LDA predicts that Ge-doped, O-deficient polar orthorhombic Pca2_1 ZrO2 with Ge on 3.12% of cation sites and uncompensated vacancies on 3.12% of O sites (zero stress, one Zr31GeO62 SQS supercell, coherent switching path through the t-phase) (remark: not checked against measurements) has a switching barrier of 30.4 meV per formula unit, an energy of the reversed state relative to the start, with the dopants left in place of 23.5 meV per formula unit and a spontaneous polarization (half the charge switched along c) of 50.6 μC/cm². r2SCAN+rVV10 predicts that a substrate-free HfO2 film with a thickness of 12 cation layers, cut parallel to the (001) plane of the polar Pca21 crystal (bulk P ∥ c, clean slab, +/− faces set by P as cut) (remark: not checked against measurements; the film left that phase as it relaxed, and what it became depends on the search; the phase may yet survive in DFT; a lower form may have been missed) has an excess energy per surface area (mean of both faces, relative to the crystal) of 2.140 J/m², an energy relative to the bulk monoclinic (P21/c) phase of 336.4 meV per cation and a vacuum level at the polarization's positive face minus that at its negative face of 0.02 eV. r2SCAN+rVV10 gives polar orthorhombic Hf0.5Zr0.5O2 with Ge substituting for 6.25% of the cations ((001) thin film under -3% biaxial strain, one quasirandom Hf15Zr15Ge2O64 supercell) a mean Bader charge of Ge of 2.50 e, a mean Bader charge of Hf of 2.72 e, a mean Bader charge of Zr of 2.69 e and a mean Bader charge of O of -1.34 e. LDA predicts that an antiparallel bilayer of CdI2-type ZnCl2 on H-MoTe2 sliding from AbA BaC to AbA CbA stacking (bottom-up stacking notation, uppercase anions, strained into a commensurate 1×1 cell) (remark: not checked against measurements) has a lattice constant of 3.465 Å, a change in the electrostatic potential step (vacuum above minus below) of 2.5 mV, a switchable 2D polarization (half the magnitude of the change in the vertical dipole per area) of 0.011 pC/m, a sliding barrier (out of AbA BaC stacking) of 15.70 meV per unit cell, a sliding barrier per area (out of AbA BaC stacking) of 1.510 meV/Å² and a sliding barrier (out of AbA CbA stacking) of 5.23 meV per unit cell. PBE0-D3(BJ) gives the gas-phase reaction GeMe3(OiPr) → GeHMe3 + Me2CO (remark: not checked against measurements) a reaction enthalpy at 298 K of 90.7 kJ/mol and a reaction entropy at 298 K and 1 bar of 169 J/(mol K). r2SCAN-D4//ωB97X-D3(BJ) gives the gas-phase dissociative ionization e⁻ + InEtCl → InCl + C2H5⁺ + 2 e⁻ (remark: not checked against measurements) a thermochemical threshold energy at 0 K of 8.72 eV. PBEsol on r2SCAN geometries predicts that the intrinsic stacking fault on (111) in a random fcc Cu0.917Ag0.083 alloy (without segregation) (remark: the same calculation in r2SCAN missed its lab check) has a fault energy of 44.9 mJ/m². CCSD(T)//ωB97X-D3(BJ) predicts that the gas-phase dissociative electron attachment e⁻ + BCl(OEt) → BCl + OEt⁻ (remark: not checked against measurements) has a thermochemical threshold energy at 0 K of 2.38 eV. optB88-vdW//rev-vdW-DF2 predicts that scission of surface-bound MoO(C2H4)F3 into surface-bound MoOF3 and C2H4 on Mo(110) (remark: this method puts whole depositions too far uphill) has a reaction energy (each species adsorbed separately) of -0.51 eV. ωB97M-V//PBE0-D3(BJ) predicts that the gas-phase reaction GeMe3(SiH3) → GeMe2(SiH3) + Me has a bond dissociation enthalpy at 298 K of 322.6 kJ/mol, a Gibbs energy of reaction at 298 K and 1 bar of 272 kJ/mol, a Gibbs energy of reaction at 500 K and 1 bar of 237 kJ/mol and a Gibbs energy of reaction at 700 K and 1 bar of 202 kJ/mol. ωB97M-V/SMD//B3LYP-D4 predicts that the aqueous oxidation of the Si-H bond of SiH(SiH3)2-H (a cluster model of silicon) by H2O2 with H3O⁺ (3 extra explicit H2O, preassociated etchant at 1 mol/L, concerted oxidation) (remark: this method missed its lab check) has an electronic energy of the reactant complex relative to the separated reactants of -20.3 kJ/mol and an electronic energy of the product complex relative to the separated reactants of -449.1 kJ/mol. ωB97X-D3(BJ) predicts that gaseous C6HF5⁺ (doublet, cation of: pentafluorobenzene) has a highest Hirshfeld spin population on one F atom of 0.07, a lowest Hirshfeld spin population on one C atom that bears no H of -0.03, a highest Hirshfeld spin population on one C atom that bears no H of 0.21 and a Hirshfeld spin population on the CH group of -0.03. r2SCAN+rVV10//rev-vdW-DF2 predicts that the reaction CH3CHCH2* → CH2CHCH2* + H* on Al/Rh-terminated RhAl(110) (remark: not checked against measurements) has a reaction energy (each species adsorbed separately) of -0.17 eV. PBE0-D3(BJ)/SMD//B3LYP-D4 predicts that the aqueous cleavage of the Si-N bond of Si(OSiH3)(NH2)2-NHSiH3 (a cluster model of silicon oxynitride) by F⁻ (3 further explicit waters, etchant at 1 mol/L, associative path) (remark: this method missed its lab check; ωB97M-V's Si-N barriers are far below those from measured etch rates) has a Gibbs energy barrier at 25 °C (largest rise from the reactants or any minimum reached first) of 78.1 kJ/mol and a log10 of the Eyring rate per bond in s⁻¹ (25 °C, 1 mol/L of etchant) of -0.9. r²SCAN predicts that an H atom (of a hydroxyl; nearest O at 1.020 and 1.54 Å; its O has Zn at 1.94 Å (which has 4 O), Zn at 2.03 Å (5 O), Zn at 2.07 Å (4 O)) at interstitial H (charge +1; as a hydroxyl; nearest metals Zn at 2.2 Å, Zn at 2.4 Å, Zn at 2.4 Å, Ga at 2.6 Å and Zn at 2.8 Å) in amorphous oxide with a metal composition of In:Ga:Zn = 1:3:6 (remark: such values missed their lab check, which had only other elements; a learned potential made the glass; includes a lasting rearrangement of the glass) has a quadrupole coupling C_Q of ²H of 0.150 MHz and a field-gradient asymmetry η of 0.06. r2SCAN+rVV10//rev-vdW-DF2 predicts that the sublimation 1/2 Cu2(C15H28N3)2(s) → CuC15H28N3(g) (C15H28N3 has SMILES CN(C)C(=NC1CCCCC1)[N-]C1CCCCC1) (molecular solid crystallizing in P-1, primitive cell containing 2 formula units) (remark: the same calculation in rev-vdW-DF2 missed its lab check on differences between like compounds) has a static sublimation energy (no vibrations) of 345.1 kJ/mol and a sublimation enthalpy at 298 K (estimated as the static energy minus 2RT) of 340.1 kJ/mol. r2SCAN+rVV10 predicts that SiBr4 adsorbed on H-terminated Si(100)-(2×1) with one H per dimer atom (non-dissociative adsorption, θ = 0.85 nm⁻²) (remark: not checked against measurements) has an adsorption energy (negative if bound) of -0.36 eV. optB88-vdW//rev-vdW-DF2 predicts that CH3NH2* → CH2NH2* + H* on Ni(111) (remark: the same calculation in rev-vdW-DF2 missed its lab check) has an activation barrier from the adsorbed reactant of 1.00 eV and an energy of the transition state relative to the gas-phase reactant of -0.18 eV. PBE0-D3(BJ)//ωB97X-D3(BJ) gives the electron-induced dipolar dissociation of gaseous AlCl(NH2)2 into AlCl(NH2)⁺ and NH2⁻ (remark: not checked against measurements) a thermochemical threshold energy at 0 K of 11.21 eV. PBEsol + Landauer transport gives H at the (10-11)[1-210] symmetric tilt grain boundary in hcp Ru (interstitial solute, 7.6×10¹⁴ atoms/cm²) (remark: the same calculation in r2SCAN missed its lab check on pure metals' clean boundaries) a specific resistance added to the clean boundary's of 0.076 fΩ m², a specific resistance of 0.360 fΩ m², a mean electron reflection probability of 36.8 % and a Landauer conductance per area of 1.022 ×10¹⁵ S/m². RPBE ΔSCF on r2SCAN+rVV10 geometries predicts that a Cl atom (bonded to Zr, and to Si of the surface; one of 2 alike) of intact adsorbed ZrCl4 on CoSi2(111) (bare, Si-Co-Si termination) (adsorbed at an areal density of 0.91/nm²) (remark: its lab check passed, but had no case like this; at best metastable, as a reacted form is lower) has a core-level Cl 2p3/2 binding energy (from the Fermi level, calibrated to one measured line) of 198.77 eV. r2SCAN-D4//ωB97X-D3(BJ) gives an intermediate in the gas-phase ligand-exchange reaction Ti(CH3)Cl3 + BH3 → TiH(CH3)Cl2 + BH2Cl (total spin 0, having both the existing and the new bonds) (remark: not checked against measurements) an enthalpy at 298 K relative to the separated reactants of -67.8 kJ/mol. HSE06 gives an O vacancy in a stack of monoclinic HfO2(010) between TiN(001) electrodes (6.5 Å from the electrode's outer plane at interface 1, in the monoclinic HfO2, at a site bonded to 3 Hf, 9.4×10¹³ per cm²) (remark: one site in one model) a charge state at the electrode's Fermi level of 0.00 e, a number of Bader electrons that the electrode gains from the defect of 0.00 and a shortest distance across the vacancy, Hf-Hf of 3.24 Å. scalar-relativistic CCSD(T) predicts that the Rb–La pair (neutral atoms, isolated) (lowest-energy state found, with respect to the isolated atoms) (remark: not checked against measurements) has an interaction energy (0.4 Å apart) of 5548.8 eV, an interaction energy (0.45 Å apart) of 3958.2 eV, an interaction energy (0.5 Å apart) of 2930.4 eV, an interaction energy (0.7 Å apart) of 1005.8 eV, an interaction energy (0.8 Å apart) of 612.9 eV and an interaction energy (0.9 Å apart) of 397.0 eV. LAK on r2SCAN geometries gives a Zn atom (bonded to 4 O at 1.87 to 2.03 Å) in amorphous oxide with a metal composition of In:Ga:Zn = 2:2:1 (defect-free, melt-quenched sample 1) (remark: such values missed their lab check; a learned potential made the glass) a quadrupole coupling C_Q of ⁶⁷Zn of -29.2 MHz. r2SCAN+rVV10 predicts that the reaction CoCp2 → Co(C5H5)* + C5H5* (CoCp2 = bis(cyclopentadienyl)cobalt) at a full inhibitor layer of aniline (bound by aniline → C6H6N* + ½ H2; 2.0 per nm²), less one molecule per cell, on bare Co(0001) (1.47 nm² cell) (remark: not checked against measurements; from a constrained structure, not a true saddle) has a transition-state energy (relative to the separated reactants) of -0.73 eV, an activation barrier (from the adsorbed state) of 0.29 eV and a shift of the transition-state energy by the inhibitor (inhibited less uninhibited surface, each at its best site) of 0.45 eV. HSE06 gives La-site vanadium in hexagonal La2O3 in P-3m1, No. 164 (most stable configuration of each charge state) (remark: the supercell may bias an open shell's anisotropy; not checked against measurements) a change in formation energy at a hydrostatic volume change of -1.5% (charge 0) of -44 meV, a change in formation energy at a hydrostatic volume change of +1.5% (charge 0) of 24 meV, a change in formation energy at -2% biaxial strain in the (001) plane (charge 0) of -370 meV, a change in formation energy at +2% biaxial strain in the (001) plane (charge 0) of 252 meV, a change in formation energy at -1% strain under uniaxial stress along [100] in the most favourable orientation (charge 0) of -30 meV and a change in formation energy at +1% strain under uniaxial stress along [100] in the most favourable orientation (charge 0) of 22 meV. HISS gives hydrogen interstitial defect in amorphous In-Ga-Zn oxide of metal composition In:Ga:Zn = 10:1:1 (sample #7 (177 atoms), Fermi level at the CBM, relative to ½H2) (remark: a learned potential made the glass; not checked against measurements; includes a lasting rearrangement of the glass) a formation energy at the most stable site (charge -1, as a hydroxyl beside two trapped electrons) of -0.53 eV. optB88-vdW//rev-vdW-DF2 gives CH2CC* → CHCC* + H* on Cu(111) (remark: not checked against measurements) a reaction energy (each species adsorbed separately) of 0.81 eV. HSE06 predicts that the H-C pair (H_i–C_B) in cubic BN (most stable configuration of each charge state) (remark: not checked against measurements) has a transition level above the valence band top at a hydrostatic volume change of -1.5% (0/-2) of 5.748 eV, a transition level above the valence band top at a hydrostatic volume change of +1.5% (0/-2) of 5.524 eV, a transition level above the valence band top at -2% biaxial strain in the (001) plane in the most favourable orientation (0/-2) of 5.526 eV, a transition level above the valence band top at +2% biaxial strain in the (001) plane in the most favourable orientation (0/-2) of 5.105 eV, a transition level above the valence band top at -1% strain under uniaxial stress along [110] in the most favourable orientation (0/-2) of 5.587 eV and a transition level above the valence band top at +1% strain under uniaxial stress along [110] in the most favourable orientation (0/-2) of 5.533 eV. LAK on r2SCAN geometries predicts that an In atom (bonded to 5 O; to 6 O without the defect; 3.88 Å from the defect) at interstitial H (charge -1; as H on metal; nearest metals Ga at 1.7 Å, In at 2.0 Å, In at 2.7 Å, Ga at 3.0 Å and In at 3.6 Å) in a-In-Ga-O (cation ratio In:Ga = 1:1) (remark: such values missed their lab check, which had only other elements; a learned potential made the glass; usually not the lowest form at this charge) has a quadrupole coupling C_Q of ¹¹⁵In of 138 MHz. PBEsol ΔSCF on r2SCAN+rVV10 geometries predicts that a C atom (in C2H6N; bonded to 3 H and N; one of 2 alike) of the adsorbed product of the step Hf(NMe2)4 → Hf(NMe2)3* + NMe2* on Al(111) (clean surface) (adsorbed at an areal density of 0.91/nm²) (remark: its lab check passed, but had no case like this; the product may have lower forms) has a core-level C 1s binding energy (from the Fermi level, calibrated to one measured line) of 285.60 eV.